Relaxed structures from a DFT study of the reaction C8H17S* + H2 → OctSH + H* at a full inhibitor layer of 1-octanethiol (bound by OctSH → C8H17S* + ½ H2; 5.7 per nm²) on bare Ru(0001)

They can include metastable forms and reference structures, such as a clean host or a free molecule. Learned potentials proposed many of the starting structures, and made any amorphous part.

A slab (C72H155Ru100S9), relaxed in r2SCAN+rVV10 with the first 50 atoms held:
336
Lattice="13.485 0 0 -6.7425 11.6784 0 0 0 35" pbc="T T F"
Ru 0 1.557 6
Ru 2.697 1.557 6
Ru 5.394 1.557 6
Ru 8.091 1.557 6
Ru 10.788 1.557 6
Ru -1.349 3.893 6
Ru 1.348 3.893 6
Ru 4.045 3.893 6
Ru 6.742 3.893 6
Ru 9.439 3.893 6
Ru -2.697 6.229 6
Ru 0 6.229 6
Ru 2.697 6.229 6
Ru 5.394 6.229 6
Ru 8.091 6.229 6
Ru -4.046 8.564 6
Ru -1.349 8.564 6
Ru 1.348 8.564 6
Ru 4.045 8.564 6
Ru 6.742 8.564 6
Ru -5.394 10.9 6
Ru -2.697 10.9 6
Ru 0 10.9 6
Ru 2.697 10.9 6
Ru 5.394 10.9 6
Ru 1.348 0.779 8.126
Ru 4.045 0.779 8.126
Ru 6.742 0.779 8.126
Ru 9.439 0.779 8.126
Ru 12.136 0.779 8.126
Ru 0 3.114 8.126
Ru 2.697 3.114 8.126
Ru 5.394 3.114 8.126
Ru 8.091 3.114 8.126
Ru 10.788 3.114 8.126
Ru -1.349 5.45 8.126
Ru 1.348 5.45 8.126
Ru 4.045 5.45 8.126
Ru 6.742 5.45 8.126
Ru 9.439 5.45 8.126
Ru -2.697 7.786 8.126
Ru 0 7.786 8.126
Ru 2.697 7.786 8.126
Ru 5.394 7.786 8.126
Ru 8.091 7.786 8.126
Ru -4.046 10.121 8.126
Ru -1.349 10.121 8.126
Ru 1.348 10.121 8.126
Ru 4.045 10.121 8.126
Ru 6.742 10.121 8.126
Ru 0.002 1.54 10.248
Ru 5.394 1.55 10.24
Ru 2.696 1.561 10.236
Ru 8.088 1.558 10.235
Ru -1.354 3.899 10.241
Ru 4.046 3.905 10.229
Ru 6.76 3.886 10.25
Ru 9.44 3.888 10.229
Ru -2.688 6.227 10.24
Ru 0.007 6.238 10.229
Ru 5.387 6.23 10.236
Ru 8.096 6.228 10.235
Ru 6.75 8.574 10.234
Ru -5.398 10.892 10.242
Ru -0.008 10.898 10.236
Ru 5.388 10.894 10.229
Ru 10.787 1.554 10.257
Ru 1.353 3.908 10.255
Ru 2.692 6.243 10.253
Ru 1.337 8.539 10.288
Ru -4.044 8.574 10.257
Ru -1.331 8.559 10.28
Ru 4.033 8.57 10.256
Ru -2.714 10.9 10.257
Ru 2.702 10.898 10.273
Ru 1.39 0.797 12.319
Ru 4.08 0.77 12.313
Ru 6.749 0.794 12.295
Ru 9.447 0.764 12.325
Ru 12.126 0.806 12.306
Ru 0.002 3.089 12.296
Ru 5.379 3.127 12.288
Ru 8.115 3.121 12.318
Ru 10.8 3.119 12.312
Ru 2.701 3.153 12.29
Ru -1.346 5.447 12.296
Ru 1.4 5.445 12.326
Ru 4.086 5.421 12.3
Ru 6.728 5.443 12.297
Ru 9.45 5.459 12.281
Ru 8.112 7.739 12.318
Ru -2.713 7.757 12.317
Ru 5.414 7.767 12.303
Ru -1.348 10.141 12.291
Ru 1.349 10.12 12.295
Ru 4.046 10.132 12.34
Ru 6.765 10.151 12.306
Ru 2.733 7.814 12.364
Ru -4.077 10.11 12.353
Ru -0.042 7.848 12.628
H 6.311 7.858 13.778
S 2.725 1.693 14.035
S -0.004 6.003 14.031
H 5.48 7.602 14.024
S 8.012 1.576 14.061
S 12.091 2.331 14.122
S 5.481 4.625 14.142
S 9.402 6.908 14.148
S 3.49 8.977 14.297
S -0.406 9.529 14.257
S -5.556 10.46 14.29
H 4.059 6.247 15.286
H 9.959 4.917 15.394
H 8.212 5.22 15.386
H 7.542 8.333 15.447
H -2.263 8.532 15.486
H -2.289 10.294 15.501
H 2.114 10.621 15.485
H 12.622 0.519 15.597
H 10.878 0.857 15.559
H 6.397 2.289 15.637
H 3.606 4.568 15.627
C 4.448 5.264 15.562
C 9.191 5.679 15.552
C -1.647 9.42 15.646
H 6.218 9.5 15.649
H 6.662 0.535 15.724
C 11.868 1.311 15.657
C 7.161 1.508 15.7
C 2.079 1.898 15.746
H 1.615 2.889 15.745
C 7.306 9.377 15.663
C 2.492 9.621 15.708
H 1.3 1.138 15.846
H -1.143 4.899 15.764
C -0.595 5.846 15.764
H 1.637 8.949 15.801
H -1.316 6.66 15.878
H 3.943 2.468 16.675
H 1.124 5.005 16.749
H 6.042 6.081 16.747
H 3.575 0.752 16.772
C 3.127 1.751 16.83
H 8.643 2.64 16.772
C 5.274 5.3 16.834
H 1.086 6.761 16.771
H 8.837 0.896 16.895
C 8.09 1.7 16.88
C 12.011 2.154 16.908
H -0.514 2.685 16.881
H 11.228 2.922 16.92
H 5.814 4.351 16.945
C 0.455 5.867 16.856
C 9.309 6.361 16.899
H 4.087 10.397 16.936
H -3.213 6.881 16.96
H 8.54 7.134 16.986
H 3.946 8.651 16.955
C -0.929 9.447 16.98
H -4.526 9.527 17.024
C 3.357 9.578 16.958
C -5.577 9.836 16.979
H -0.24 10.301 16.998
H -5.569 10.934 17.009
H -0.297 8.558 17.076
H 9.945 4.611 17.995
H 3.885 6.489 17.992
H 12.683 0.52 18.144
H 3.659 4.757 18.147
H 8.213 4.908 18.066
C 9.192 5.405 18.084
C 4.428 5.539 18.081
H -2.507 10.414 18.093
H 6.643 0.825 18.216
H 10.957 0.827 18.24
C 11.934 1.323 18.184
C 7.309 1.699 18.191
C 2.486 1.962 18.198
H 6.647 2.575 18.216
H 2.028 2.96 18.229
H -0.928 4.968 18.236
C -0.254 5.834 18.209
H 7.08 8.236 18.184
H -2.524 8.667 18.213
H 1.828 8.789 18.238
C 7.156 9.332 18.206
C -1.855 9.536 18.189
C 2.531 9.631 18.237
H 6.124 9.702 18.175
H 1.909 10.535 18.248
H 1.655 1.252 18.313
H -0.903 6.716 18.286
H 3.929 0.832 19.334
H 4.232 2.56 19.317
H 5.985 6.358 19.328
H 8.802 0.782 19.44
C 8.188 1.693 19.434
C 3.432 1.81 19.381
C 12.152 2.155 19.442
H 8.893 2.534 19.393
H -0.344 2.631 19.396
H 5.851 4.611 19.398
H 1.262 4.871 19.404
C 5.258 5.535 19.36
C 0.657 5.787 19.427
C 9.377 6.139 19.408
H -3.115 6.608 19.417
H 1.371 6.621 19.393
H 11.42 2.974 19.463
H 8.652 6.962 19.465
H 4.042 8.707 19.459
H -0.361 8.781 19.54
H -4.635 9.389 19.528
C -1.072 9.617 19.493
C 3.373 9.577 19.504
C 7.824 9.774 19.501
H -0.454 10.525 19.487
H 4.03 10.456 19.547
H -5.568 10.869 19.499
H 9.954 4.44 20.602
H 3.694 4.816 20.648
C 9.232 5.267 20.647
C 4.423 5.638 20.63
H 3.831 6.563 20.608
H 12.752 0.513 20.697
H 6.619 0.972 20.717
C 12.036 1.346 20.726
C 7.38 1.765 20.722
C 2.7 1.948 20.71
H 6.82 2.709 20.745
H 2.179 2.916 20.734
H 8.237 4.803 20.657
H -0.882 5.032 20.727
C -0.141 5.843 20.724
H -0.72 6.777 20.747
H 1.907 8.602 20.736
C -1.94 9.603 20.743
H 6.064 9.732 20.741
H -2.663 10.428 20.701
H 11.039 0.889 20.774
H 1.911 1.185 20.763
H 6.986 8.244 20.762
H -2.539 8.682 20.759
C 7.087 9.339 20.759
C 2.531 9.506 20.769
H 1.826 10.348 20.786
H 4.135 0.878 21.911
C 3.592 1.833 21.937
H 4.362 2.616 21.909
H 5.866 4.682 21.91
C 5.256 5.597 21.904
C 9.443 6.047 21.939
H 5.969 6.432 21.905
H -3.033 6.48 21.937
H 8.751 0.683 21.98
C 8.222 1.646 21.984
C -1.216 2.168 21.985
H 9.001 2.419 21.979
H -0.213 2.615 21.953
H 11.563 3.01 22.004
H 1.263 4.802 21.983
C 0.708 5.75 21.984
H 1.47 6.54 21.973
H 8.748 6.897 21.967
H 4.064 8.673 22.031
C -1.13 9.699 22.029
C 7.782 9.786 22.038
H -0.552 10.634 22.027
H -5.605 10.881 22.031
H -0.385 8.893 22.051
H -4.679 9.395 22.053
C 3.348 9.506 22.053
H 3.955 10.42 22.098
H 12.808 0.506 23.233
H 6.608 1.004 23.249
C 2.809 1.935 23.24
H 2.254 2.881 23.247
H 9.954 4.36 23.167
H 3.714 4.804 23.173
H 8.252 4.777 23.198
C 9.26 5.209 23.197
C 4.417 5.646 23.175
H 3.798 6.551 23.163
H 11.107 0.93 23.299
H 2.05 1.143 23.266
C 12.117 1.357 23.265
C 7.399 1.763 23.26
H 6.88 2.73 23.262
H -0.883 5.07 23.256
C -0.116 5.854 23.261
H -0.659 6.807 23.259
H 6.976 8.261 23.315
H 1.885 8.492 23.254
H -2.564 8.704 23.281
C 2.489 9.407 23.306
C 7.055 9.355 23.305
C -1.982 9.634 23.289
H 6.026 9.728 23.276
H 1.769 10.234 23.314
H -2.719 10.447 23.268
C 5.257 5.615 24.444
H 4.223 0.893 24.514
C 8.233 1.624 24.525
C 3.689 1.847 24.479
C -1.116 2.177 24.523
H -0.101 2.583 24.527
H 4.438 2.643 24.484
H 5.878 4.715 24.484
C 0.724 5.743 24.526
C 9.482 6.007 24.474
H -2.984 6.401 24.516
H 5.93 6.476 24.491
H 8.798 6.858 24.526
H 8.733 0.652 24.561
H 9.01 2.393 24.567
H 11.678 3.022 24.585
H 1.261 4.791 24.557
H 1.472 6.539 24.575
H 3.993 8.569 24.627
H -0.441 8.894 24.625
C 3.3 9.414 24.594
H -4.721 9.455 24.64
C -1.161 9.715 24.569
C 7.74 9.833 24.578
H -0.593 10.649 24.614
H -5.692 10.926 24.607
H 3.896 10.328 24.676
H 4.634 5.629 25.341
H 12.244 1.579 25.428
H 7.621 1.717 25.425
H 3.103 1.933 25.397
H 9.323 5.397 25.366
H 0.108 5.806 25.426
H 2.657 9.355 25.475
H 7.206 9.504 25.472
H -1.794 9.666 25.458

A slab (C72H153Ru100S9), relaxed in r2SCAN+rVV10 with the first 50 atoms held:
334
Lattice="13.485 0 0 -6.7425 11.6784 0 0 0 35" pbc="T T F"
Ru 0 1.557 6
Ru 2.697 1.557 6
Ru 5.394 1.557 6
Ru 8.091 1.557 6
Ru 10.788 1.557 6
Ru -1.349 3.893 6
Ru 1.348 3.893 6
Ru 4.045 3.893 6
Ru 6.742 3.893 6
Ru 9.439 3.893 6
Ru -2.697 6.229 6
Ru 0 6.229 6
Ru 2.697 6.229 6
Ru 5.394 6.229 6
Ru 8.091 6.229 6
Ru -4.046 8.564 6
Ru -1.349 8.564 6
Ru 1.348 8.564 6
Ru 4.045 8.564 6
Ru 6.742 8.564 6
Ru -5.394 10.9 6
Ru -2.697 10.9 6
Ru 0 10.9 6
Ru 2.697 10.9 6
Ru 5.394 10.9 6
Ru 1.348 0.779 8.126
Ru 4.045 0.779 8.126
Ru 6.742 0.779 8.126
Ru 9.439 0.779 8.126
Ru 12.136 0.779 8.126
Ru 0 3.114 8.126
Ru 2.697 3.114 8.126
Ru 5.394 3.114 8.126
Ru 8.091 3.114 8.126
Ru 10.788 3.114 8.126
Ru -1.349 5.45 8.126
Ru 1.348 5.45 8.126
Ru 4.045 5.45 8.126
Ru 6.742 5.45 8.126
Ru 9.439 5.45 8.126
Ru -2.697 7.786 8.126
Ru 0 7.786 8.126
Ru 2.697 7.786 8.126
Ru 5.394 7.786 8.126
Ru 8.091 7.786 8.126
Ru -4.046 10.121 8.126
Ru -1.349 10.121 8.126
Ru 1.348 10.121 8.126
Ru 4.045 10.121 8.126
Ru 6.742 10.121 8.126
Ru 0.004 1.539 10.248
Ru 2.699 1.559 10.236
Ru 5.395 1.552 10.242
Ru 8.09 1.56 10.232
Ru -1.352 3.899 10.241
Ru 4.05 3.903 10.229
Ru 9.44 3.892 10.229
Ru -2.688 6.228 10.242
Ru 0.006 6.234 10.224
Ru 2.688 6.237 10.237
Ru 8.099 6.228 10.241
Ru 4.04 8.569 10.241
Ru -5.395 10.891 10.245
Ru -0.012 10.901 10.234
Ru 5.391 10.898 10.228
Ru 10.788 1.555 10.255
Ru 1.356 3.905 10.253
Ru 6.76 3.893 10.254
Ru 5.393 6.24 10.256
Ru 1.337 8.544 10.281
Ru -4.045 8.573 10.26
Ru -1.331 8.56 10.283
Ru 6.742 8.564 10.26
Ru -2.709 10.896 10.257
Ru 2.703 10.9 10.265
Ru 1.393 0.798 12.318
Ru 4.084 0.766 12.314
Ru 6.751 0.798 12.294
Ru 9.45 0.763 12.324
Ru 12.126 0.807 12.304
Ru 0.004 3.083 12.294
Ru 2.703 3.147 12.294
Ru 5.385 3.128 12.293
Ru 8.115 3.127 12.317
Ru 10.801 3.118 12.311
Ru -1.345 5.444 12.295
Ru 1.403 5.442 12.323
Ru 4.078 5.419 12.296
Ru 6.728 5.475 12.319
Ru 9.451 5.462 12.284
Ru 8.097 7.736 12.322
Ru -2.713 7.755 12.328
Ru 2.747 7.791 12.324
Ru 5.409 7.797 12.325
Ru -1.336 10.138 12.302
Ru 1.346 10.135 12.296
Ru 4.06 10.146 12.328
Ru 6.77 10.14 12.31
Ru -4.066 10.102 12.354
Ru -0.018 7.822 12.597
S 2.74 1.675 14.03
S 0 5.988 14.034
S 8.023 1.578 14.053
S 12.099 2.345 14.125
S 5.435 4.664 14.117
S 3.951 8.667 14.099
S 9.416 6.907 14.162
S -0.192 9.532 14.178
S -5.515 10.421 14.274
H 10.069 4.884 15.323
H 8.314 5.112 15.33
H 4.106 6.206 15.407
H 7.517 8.272 15.367
H 12.686 0.474 15.507
H 10.938 0.785 15.523
C 9.272 5.606 15.513
H -1.97 8.596 15.505
H 2.33 9.689 15.516
C 11.923 1.251 15.615
C 4.486 5.204 15.619
H -1.918 10.356 15.598
H 6.566 0.583 15.662
C 7.193 1.478 15.702
H 6.538 2.355 15.724
H 3.637 4.516 15.676
H -1.174 4.867 15.735
C 3.022 8.863 15.695
C 7.435 9.321 15.66
C -1.308 9.451 15.665
C 2.137 1.809 15.764
H 1.658 2.79 15.809
C -0.579 5.784 15.773
H 2.435 7.944 15.789
H 6.375 9.558 15.776
H 1.373 1.032 15.858
H -1.254 6.626 15.939
H 3.674 0.655 16.721
H 4.013 2.38 16.67
H 1.091 4.792 16.702
H 8.769 0.532 16.809
C 3.212 1.645 16.819
H 8.854 2.291 16.799
H 6.129 5.94 16.784
H 1.171 6.543 16.793
H 4.44 10.037 16.805
C 8.159 1.444 16.866
C 12.083 2.048 16.893
H -0.459 2.608 16.856
H 5.881 4.206 16.914
C 5.353 5.167 16.862
C 0.483 5.692 16.851
C 9.356 6.235 16.887
C 3.896 9.091 16.909
H -4.274 9.196 16.872
C -5.268 9.657 16.919
H 11.281 2.793 16.96
H -3.203 6.817 16.969
H 8.537 6.951 17.006
H 4.655 8.301 16.976
H 0.109 8.486 16.963
C -0.515 9.387 16.951
H 0.182 10.235 16.988
H -5.096 10.74 16.958
H 10.104 4.484 17.911
H 12.855 0.402 18.047
H 8.357 4.671 17.998
C 9.304 5.227 18.033
C 12.073 1.169 18.138
C 4.544 5.36 18.14
H 3.989 6.306 18.093
H 2.347 9.942 18.144
H 11.119 0.629 18.201
H 6.649 0.697 18.211
C 7.41 1.489 18.193
C 2.593 1.803 18.205
H 3.785 4.569 18.207
H -0.912 4.825 18.243
C -0.2 5.66 18.217
H 2.445 8.197 18.223
H 7.252 8.171 18.168
H -2.082 8.552 18.178
C 3.059 9.108 18.185
C 7.492 9.244 18.196
C -1.402 9.415 18.19
H 6.524 9.757 18.235
H -2.049 10.302 18.159
H 1.771 1.082 18.311
H 6.856 2.434 18.258
H 2.124 2.795 18.272
H -0.805 6.57 18.325
H 4.037 0.645 19.31
H 4.364 2.37 19.304
H 8.831 0.385 19.378
C 8.309 1.351 19.414
C 3.555 1.63 19.372
C 12.292 1.969 19.414
H 9.091 2.121 19.383
H -0.229 2.493 19.353
H 6.013 4.417 19.397
H 1.31 4.618 19.356
C 5.41 5.337 19.393
C 0.736 5.552 19.413
C 9.45 5.921 19.382
H 6.13 6.166 19.355
H 1.476 6.362 19.382
H -3.078 6.46 19.402
H -4.244 9.03 19.435
H 11.526 2.753 19.481
H 8.671 6.689 19.472
H 4.619 8.388 19.482
H 0.085 8.55 19.484
C 3.883 9.203 19.462
C -0.594 9.413 19.481
C -5.206 9.556 19.461
H 4.465 10.133 19.456
H 0.054 10.299 19.501
H -4.961 10.627 19.478
H 10.145 4.222 20.513
H 13.017 0.335 20.612
H 8.409 4.478 20.596
C 9.375 5.001 20.591
H 11.287 0.609 20.74
H 6.733 0.714 20.735
C 12.255 1.124 20.678
C 7.535 1.465 20.72
C 2.839 1.767 20.709
H 2.339 2.745 20.747
H 3.892 4.581 20.713
H -0.773 4.797 20.747
C 4.608 5.413 20.684
C -0.029 5.605 20.73
H 4.003 6.329 20.686
H 7.291 8.118 20.721
H 2.432 8.223 20.711
H -2.082 8.482 20.726
C 3.028 9.146 20.72
C 7.53 9.191 20.735
C -1.453 9.383 20.736
H 6.562 9.707 20.749
H 2.299 9.966 20.703
H -2.151 10.231 20.723
H 2.033 1.022 20.761
H 7.027 2.439 20.752
H -0.603 6.541 20.77
H 8.896 0.33 21.945
H 4.245 0.645 21.896
C 3.737 1.618 21.928
C -1.01 1.933 21.949
H 9.203 2.057 21.943
H -0.031 2.429 21.903
H 4.533 2.374 21.896
H 6.095 4.467 21.921
H 1.415 4.567 21.947
C 5.475 5.375 21.935
C 9.553 5.755 21.903
H 6.179 6.218 21.918
H -2.957 6.26 21.9
C 8.399 1.31 21.963
H 11.729 2.738 21.996
C 0.848 5.508 21.969
H 1.601 6.308 21.951
H 8.799 6.552 21.966
H 4.57 8.396 22.023
H 0.074 8.578 22.023
H -4.22 9.009 21.998
C 3.834 9.211 22.01
C -0.637 9.415 22.02
C -5.191 9.519 22.009
H 4.418 10.141 22.028
H -0.021 10.325 22.037
H -4.964 10.595 22.029
H 10.197 4.074 23.075
H 8.472 4.375 23.143
C 9.449 4.873 23.139
H 13.125 0.285 23.163
C 12.389 1.097 23.219
C 2.967 1.745 23.237
H 3.978 4.561 23.242
C 4.669 5.412 23.226
H 4.037 6.309 23.229
H 2.379 8.209 23.231
H 2.235 9.949 23.24
H 11.405 0.614 23.261
H 6.806 0.704 23.273
H 2.175 0.986 23.261
C 7.608 1.452 23.256
H 7.102 2.426 23.259
H 2.451 2.713 23.253
H -0.692 4.781 23.277
C 0.052 5.588 23.264
H -0.519 6.525 23.273
H 7.342 8.061 23.263
H -2.095 8.443 23.261
C 2.968 9.134 23.26
C 7.536 9.141 23.275
C -1.49 9.359 23.28
H 6.552 9.619 23.263
H -2.209 10.187 23.265
C 9.637 5.648 24.435
H 8.962 0.34 24.536
H 4.346 0.638 24.493
C 8.472 1.317 24.501
C 3.849 1.612 24.47
C -0.868 1.911 24.484
H 9.258 2.077 24.514
H 0.118 2.382 24.473
H 4.629 2.378 24.477
H 6.17 4.498 24.499
H 1.49 4.571 24.531
C 5.542 5.394 24.472
C 0.922 5.506 24.51
H -2.862 6.122 24.467
H 1.646 6.325 24.54
H 6.21 6.259 24.496
H 8.888 6.439 24.529
H 11.874 2.708 24.576
H 4.488 8.369 24.605
H 0.031 8.57 24.61
H -4.233 9.026 24.599
C 3.771 9.194 24.551
C -0.67 9.407 24.561
C -5.209 9.517 24.551
H 4.34 10.125 24.616
H -0.083 10.328 24.617
H -5.035 10.596 24.598
H 9.549 5.002 25.311
H 12.551 1.291 25.381
H 7.885 1.427 25.415
H 3.272 1.712 25.392
H 4.944 5.409 25.386
H 0.326 5.553 25.424
H 3.126 9.135 25.43
H 7.714 9.232 25.443
H -1.306 9.363 25.448

A slab (C64H137Ru100S8), relaxed in r2SCAN+rVV10 with the first 50 atoms held:
309
Lattice="13.485 0 0 -6.7425 11.6784 0 0 0 35" pbc="T T F"
Ru 0 1.557 6
Ru 2.697 1.557 6
Ru 5.394 1.557 6
Ru 8.091 1.557 6
Ru 10.788 1.557 6
Ru -1.349 3.893 6
Ru 1.348 3.893 6
Ru 4.045 3.893 6
Ru 6.742 3.893 6
Ru 9.439 3.893 6
Ru -2.697 6.229 6
Ru 0 6.229 6
Ru 2.697 6.229 6
Ru 5.394 6.229 6
Ru 8.091 6.229 6
Ru -4.046 8.564 6
Ru -1.349 8.564 6
Ru 1.348 8.564 6
Ru 4.045 8.564 6
Ru 6.742 8.564 6
Ru -5.394 10.9 6
Ru -2.697 10.9 6
Ru 0 10.9 6
Ru 2.697 10.9 6
Ru 5.394 10.9 6
Ru 1.348 0.779 8.126
Ru 4.045 0.779 8.126
Ru 6.742 0.779 8.126
Ru 9.439 0.779 8.126
Ru 12.136 0.779 8.126
Ru 0 3.114 8.126
Ru 2.697 3.114 8.126
Ru 5.394 3.114 8.126
Ru 8.091 3.114 8.126
Ru 10.788 3.114 8.126
Ru -1.349 5.45 8.126
Ru 1.348 5.45 8.126
Ru 4.045 5.45 8.126
Ru 6.742 5.45 8.126
Ru 9.439 5.45 8.126
Ru -2.697 7.786 8.126
Ru 0 7.786 8.126
Ru 2.697 7.786 8.126
Ru 5.394 7.786 8.126
Ru 8.091 7.786 8.126
Ru -4.046 10.121 8.126
Ru -1.349 10.121 8.126
Ru 1.348 10.121 8.126
Ru 4.045 10.121 8.126
Ru 6.742 10.121 8.126
Ru 2.692 1.555 10.241
Ru 5.389 1.552 10.239
Ru 8.094 1.561 10.229
Ru -1.357 3.889 10.238
Ru 1.353 3.903 10.24
Ru 4.046 3.902 10.225
Ru 9.443 3.878 10.23
Ru -2.682 6.228 10.245
Ru 0.006 6.233 10.222
Ru 2.689 6.235 10.235
Ru 8.095 6.228 10.236
Ru 4.041 8.569 10.239
Ru -5.396 10.895 10.245
Ru -0.011 10.898 10.233
Ru 5.391 10.908 10.228
Ru 0 1.544 10.256
Ru 10.792 1.556 10.264
Ru 6.767 3.892 10.253
Ru 5.393 6.239 10.256
Ru 1.335 8.542 10.283
Ru -4.045 8.573 10.258
Ru -1.332 8.559 10.282
Ru 6.738 8.568 10.262
Ru -2.709 10.9 10.257
Ru 2.7 10.902 10.271
Ru 1.354 0.806 12.343
Ru 4.077 0.768 12.318
Ru 6.744 0.788 12.278
Ru 9.48 0.765 12.337
Ru 12.123 0.799 12.296
Ru -0.035 3.09 12.272
Ru 5.385 3.127 12.285
Ru 10.868 3.101 12.31
Ru 2.693 3.152 12.293
Ru -1.348 5.405 12.309
Ru 1.403 5.433 12.317
Ru 4.075 5.413 12.292
Ru 6.719 5.477 12.315
Ru 9.459 5.482 12.31
Ru 8.093 7.738 12.318
Ru -2.712 7.761 12.328
Ru 2.742 7.788 12.321
Ru 5.408 7.794 12.329
Ru -4.058 10.102 12.347
Ru -1.338 10.136 12.305
Ru 1.345 10.13 12.3
Ru 6.766 10.144 12.311
Ru 4.067 10.153 12.332
Ru 8.101 3.092 12.367
Ru -0.018 7.819 12.593
H 9.462 3.942 13.29
S 2.713 1.698 14.032
S 0.006 5.973 14.031
S 7.973 1.503 14.058
S 5.446 4.659 14.114
S 3.959 8.659 14.083
S 9.414 6.939 14.164
S -0.185 9.522 14.176
S -5.49 10.436 14.247
H 10.098 4.973 15.379
H 8.337 5.152 15.358
H 4.132 6.233 15.379
H 7.516 8.322 15.391
C 9.279 5.675 15.546
H -1.934 8.582 15.536
H 2.316 9.603 15.517
C 4.506 5.234 15.608
H -1.903 10.344 15.608
H 6.501 0.586 15.691
C 7.13 1.48 15.7
H 6.478 2.359 15.683
H 3.655 4.551 15.684
C 3.07 8.833 15.701
C -1.28 9.447 15.677
C 7.486 9.377 15.671
H 1.316 1.05 15.842
C 2.072 1.835 15.756
H 1.578 2.81 15.79
H -1.097 4.822 15.766
C -0.543 5.765 15.785
H 2.556 7.878 15.838
H 6.442 9.66 15.826
H -1.256 6.577 15.951
H 3.63 0.717 16.723
H 3.934 2.446 16.664
H 1.205 4.888 16.687
H 6.162 5.985 16.743
H 4.441 10.131 16.728
H 8.731 0.592 16.818
C 3.147 1.698 16.818
H 8.765 2.349 16.792
C 5.385 5.216 16.842
C 0.536 5.74 16.85
H 1.157 6.639 16.789
H -4.2 9.17 16.837
C 8.095 1.485 16.866
H 5.91 4.254 16.906
C 9.333 6.31 16.917
C 3.956 9.161 16.884
C -5.156 9.701 16.895
H -4.908 10.769 16.89
H -3.249 6.928 17.003
H 8.485 6.988 17.042
H 4.757 8.416 16.967
H 0.166 8.516 16.965
C -0.468 9.409 16.953
H 0.219 10.265 16.968
H 10.157 4.58 17.917
H 8.404 4.692 18.008
C 9.327 5.287 18.051
C 4.589 5.434 18.125
H 4.035 6.379 18.066
H 2.388 9.978 18.119
H 6.596 0.709 18.208
C 7.338 1.519 18.189
C 2.533 1.85 18.206
H 6.759 2.451 18.248
H 3.831 4.644 18.214
C -0.125 5.652 18.225
H 7.257 8.341 18.195
H -2.012 8.574 18.207
C 3.141 9.182 18.174
C -1.336 9.44 18.205
C 7.608 9.382 18.2
H -1.986 10.324 18.181
H 1.73 1.109 18.323
H 2.041 2.83 18.273
H -0.75 4.751 18.265
H -0.816 6.499 18.335
H 2.574 8.245 18.253
H 6.701 9.997 18.258
H 4.019 0.732 19.3
H 4.306 2.462 19.277
H 6.182 6.266 19.311
H 8.778 0.454 19.385
C 8.235 1.409 19.413
C 3.514 1.706 19.362
H 9 2.195 19.381
H 6.077 4.517 19.378
H 1.495 4.776 19.355
C 5.469 5.432 19.368
C 0.83 5.647 19.412
C 9.442 5.968 19.409
H 1.483 6.528 19.368
H -3.118 6.561 19.431
H -4.149 8.962 19.415
C 3.978 9.357 19.434
C -5.027 9.619 19.441
H 4.504 10.319 19.398
H -4.634 10.644 19.425
H 8.621 6.688 19.517
H 0.169 8.577 19.48
H 4.76 8.586 19.46
C -0.507 9.443 19.481
H 0.145 10.327 19.486
H 10.246 4.296 20.507
H 8.498 4.448 20.607
C 9.431 5.027 20.604
H 6.656 0.755 20.723
C 7.451 1.514 20.714
C 2.817 1.836 20.71
H 6.933 2.482 20.742
H 3.967 4.686 20.711
C 4.681 5.52 20.666
C 0.076 5.636 20.737
H 4.073 6.435 20.666
H 2.6 8.32 20.715
H 7.266 8.376 20.731
C 3.145 9.274 20.705
C -1.347 9.426 20.749
C 7.688 9.392 20.735
H 2.371 10.052 20.688
H -2.04 10.277 20.741
H 2.024 1.079 20.776
H 2.304 2.806 20.755
H -0.584 4.759 20.769
H -0.587 6.511 20.776
H -1.981 8.529 20.751
H 6.824 10.069 20.765
H 4.251 0.733 21.881
C 3.735 1.702 21.917
H 9.108 2.115 21.948
H 4.525 2.464 21.868
H 6.19 4.596 21.892
C 5.561 5.497 21.908
C 9.571 5.773 21.924
H -2.974 6.342 21.92
H 6.255 6.348 21.88
H 1.647 6.499 21.931
H 8.805 0.388 21.954
C 8.306 1.367 21.964
H 1.619 4.75 21.954
C 0.971 5.635 21.968
H 8.767 6.518 22.003
H 0.193 8.619 22.02
H 4.748 8.631 21.991
H -4.112 8.889 21.975
C 3.959 9.397 21.985
C -0.514 9.459 22.023
C -4.962 9.581 21.993
H 0.103 10.367 22.031
H 4.48 10.363 21.997
H -4.527 10.59 21.996
H 10.328 4.12 23.07
C 7.501 1.512 23.248
C 2.986 1.828 23.238
H 6.998 2.488 23.244
H 8.589 4.321 23.162
H 4.083 4.678 23.233
C 9.535 4.874 23.151
C 4.769 5.533 23.207
H 4.133 6.426 23.216
H 2.582 8.303 23.213
C 3.112 9.262 23.243
H 2.33 10.029 23.235
H 6.697 0.767 23.255
H 2.2 1.064 23.277
H 2.464 2.793 23.259
H -0.501 4.81 23.299
C 0.183 5.667 23.271
H -0.454 6.56 23.279
H 7.307 8.355 23.269
H -1.962 8.493 23.278
C -1.357 9.408 23.29
C 7.726 9.37 23.274
H 6.865 10.047 23.28
H -2.076 10.236 23.277
C 5.657 5.521 24.443
H 8.841 0.399 24.54
H 4.396 0.736 24.475
C 8.348 1.374 24.505
C 3.887 1.705 24.458
H 9.129 2.138 24.535
H 4.66 2.478 24.454
H 6.287 4.627 24.466
H 1.683 4.753 24.546
C 1.069 5.657 24.509
C 9.692 5.651 24.45
H -2.834 6.177 24.477
H 6.323 6.388 24.454
H 1.75 6.512 24.512
C 3.922 9.362 24.527
C -4.933 9.577 24.537
H 8.902 6.399 24.552
H 0.181 8.631 24.607
H 4.689 8.583 24.568
H -4.088 8.885 24.571
C -0.529 9.462 24.565
H 4.432 10.327 24.593
H 0.049 10.388 24.619
H -4.526 10.591 24.575
H 9.646 4.997 25.324
H 7.746 1.475 25.411
H 3.323 1.8 25.387
H 5.071 5.539 25.364
H 0.48 5.698 25.427
H 3.29 9.257 25.411
H 7.956 9.424 25.438
H -1.158 9.409 25.456
